Computed values

| crystal | symmetry | case | theory | remark | ionization potential [eV] |
|---|---|---|---|---|---|
| RuMg2H6 | Fm-3m | (111)-oriented surface, 11.4 Å thick film | DFT (r2SCAN) | - | 5.49 |
| Cu2Ge3O8 | C2/m | (110)-oriented surface, 9.7 Å thick film | r2SCAN+D3(BJ)-ATM | not the ground state | 6.65 |
| lithium metaplumbate | - | (010) slab, with a thickness of about 14 Å | vdW-DF-cx | - | 5.29 |
| Cd2Mg2STe3 | Cm | (010)-oriented surface, 11.1 Å thick film | r2SCAN+D4 | - | 5.85 |
| Sn2Si5C | Cm | (010)-oriented surface, 3.9 Å thick film | DFT (r2SCAN) | - | 4.82 |
| Al3B2P4As | Cm | (010) surface, 3.6 Å film | PBEsol+D3(BJ) | - | 5.60 |
| cobaltite (cobalt sulfarsenide) | - | (010)-oriented surface, 5.5 Å thick film | HSEsol | - | 5.68 |
| BiInS | - | two-dimensional (2D) nanosheet | PBEsol+D3(BJ) | - | 4.74 |